Calculated properties

With r2SCAN+rVV10, we obtain for a film of Ir(001) on SrHfO3(001) (remark: this method failed a lab check: a work of adhesion's change between two substrates) a work of separation of 2.10 J/m^2, a work of adhesion W_ad (at most 2γ_metal) of 2.10 J/m^2 and a contact angle of 114 degrees.

With r2SCAN+rVV10, we obtain for rhombohedral Bi3Se4(0001) on a monoclinic Hf2Te(001) substrate a work of separation of 1.04 J/m^2, a shortest film–substrate distance of 2.56 Å and a contact potential difference (CPD) of 1.24 eV.

With r2SCAN+rVV10, we obtain for Fm-3m CeO2(110) on Pnma CaTiO3(100), fit 2 a work of separation of 1.26 J/m^2, a shortest film–substrate distance of 2.29 Å and an interface dipole potential of -1.51 eV.

Calculations on I4/mmm TiAl3(001) on I4/mmm Ba2SnO4(001) with r2SCAN+rVV10 (remark: this method failed a lab check: work of separation) yield a work of separation of 0.974 J/m^2.

With r2SCAN+rVV10, we obtain for F-43m AgI(110) on F-43m CdTe(110) a work of separation of 0.553 J/m^2, a shortest film–substrate distance of 2.72 Å and an interface dipole potential of 0.391 eV.

With r2SCAN+rVV10, we obtain for orthorhombic InBr(110) on an orthorhombic La2TiO5(100) substrate, lattice match 2 a work of separation of 1.13 J/m^2, a shortest film–substrate distance of 2.22 Å and an interface dipole potential of 1.35 eV.

Calculations on Fd-3m LiZn(100) on P42/mnm IrO2(110) with r2SCAN+rVV10 yield a work of separation of 3.23 J/m^2, a shortest film–substrate distance of 1.90 Å and a contact potential difference (CPD) of -2.72 eV.

With r2SCAN+rVV10, we obtain for bcc Li(111) on a delafossite PtCoO2(0001) substrate, lattice match 2 a work of separation of 5.27 J/m^2, a shortest film–substrate distance of 1.90 Å and a contact potential difference (CPD) of -4.98 eV.

Calculations on Mn5Si3-type Y5Si3(10-10) on a rhombohedral Ba2BiSbO6(10-14) substrate with r2SCAN+rVV10 (remark: this method failed a lab check: work of separation) yield a work of separation of 3.56 J/m^2.

With r2SCAN+rVV10, we obtain for trigonal MgI2(0001) on a rhombohedral Cs2O(0001) substrate a work of separation of 0.229 J/m^2, a shortest film–substrate distance of 4.10 Å and an interface dipole potential of 0.885 eV.

With r2SCAN+rVV10, we obtain for cubic La(111) on a fcc Ag(111) substrate a work of separation of 2.24 J/m^2, a shortest film–substrate distance of 2.99 Å and a contact potential difference (CPD) of -1.12 eV.

Calculations on orthorhombic Sr2Si(100) on a hexagonal MoTe2(0001) substrate with r2SCAN+rVV10 yield a work of separation of 0.584 J/m^2, a shortest film–substrate distance of 3.24 Å and an interface dipole potential of -1.89 eV.

Calculations on P63/mmc Ru(0001) on P6/mmm YSi2(11-20) with r2SCAN+rVV10 yield a work of separation of 3.60 J/m^2, a shortest film–substrate distance of 2.38 Å and a contact potential difference (CPD) of 1.36 eV.

With r2SCAN+rVV10, we obtain for hexagonal LaSeF(10-10) on a cubic CaTe(100) substrate a work of separation of 0.424 J/m^2, a shortest film–substrate distance of 2.12 Å and an interface dipole potential of -0.208 eV.

Calculations on a film of Ir(111) on Bi2O3(−101) with r2SCAN+rVV10 (remark: this method failed a lab check: a work of adhesion's change between two substrates) yield a work of separation of 1.15 J/m^2, a work of adhesion W_ad (at most 2γ_metal) of 1.15 J/m^2 and a contact angle of 127 degrees.

Calculations on hexagonal LiO(11-20) on a cubic SrTiO3(110) substrate with r2SCAN+rVV10 yield a work of separation of 1.70 J/m^2, a shortest film–substrate distance of 1.75 Å and an interface dipole potential of -1.17 eV.

With r2SCAN+rVV10, we obtain for rhombohedral MgCN2(01-12) on a tetragonal GeO2(101) substrate a work of separation of 0.846 J/m^2, a shortest film–substrate distance of 1.98 Å and an interface dipole potential of -1.27 eV.

Calculations on orthorhombic Ca2Sn(100) on an orthorhombic Ag2BaSnS4(001) substrate with r2SCAN+rVV10 yield a work of separation of 1.25 J/m^2, a shortest film–substrate distance of 2.64 Å and an interface dipole potential of -1.64 eV.

With r2SCAN+rVV10, we obtain for tetragonal ZrO2(001) on a cubic BaS(100) substrate a work of separation of 0.764 J/m^2, a shortest film–substrate distance of 2.47 Å and an interface dipole potential of 1.75 eV.

With r2SCAN+rVV10, we obtain for hexagonal WS2(0001) on a tetragonal LaOF(101) substrate a work of separation of 0.350 J/m^2, a shortest film–substrate distance of 2.93 Å and an interface dipole potential of 0.0498 eV.

Calculations on fcc Al(110) on an orthorhombic RuB2(110) substrate with r2SCAN+rVV10 yield a work of separation of 2.72 J/m^2, a shortest film–substrate distance of 2.32 Å and a contact potential difference (CPD) of -1.30 eV.

With r2SCAN+rVV10, we obtain for MAX-phase Ti2AlN(0001) on a cubic AlP(111)A substrate (remark: this method failed a lab check: work of separation) a work of separation of 3.00 J/m^2.

With r2SCAN+rVV10, we obtain for cubic PbSe(100) on an orthorhombic PbZrO3(001) substrate a work of separation of 1.15 J/m^2, a shortest film–substrate distance of 2.62 Å and an interface dipole potential of 0.530 eV.

Calculations on orthorhombic SiS2(010) on a tetragonal AlGaAs2(001) [zincblende (100)] substrate with r2SCAN+rVV10 yield a work of separation of 0.305 J/m^2, a shortest film–substrate distance of 3.09 Å and an interface dipole potential of -0.696 eV.